First-principles data

GGA-PBEsol run on Sn on the Al site at the (101)[010] symmetric tilt grain boundary in θ-CuAl2, solute coverage of one atom per 0.92 nm² (remark: not checked against measurements; a lower structure of the clean boundary exists) finished: segregation energy from a substitutional site in bulk CuAl2 (negative if bound) (most stable site) = -0.32 eV